Ni4B3 [C2/c, monoclinic], (11-1) face, NM calculation; RPBE; work function Φ 4.6 eV
GdMoB4 [Pbam, orthorhombic], (041) face; r²SCAN; work function Φ 3.9 eV
Zr2Fe3Ge [P63/mmc], (21-30) surface; r²SCAN; work function Φ 3.9 eV
NiVTe2 [P-3m1], (0001) surface; r²SCAN; work function Φ 4.9 eV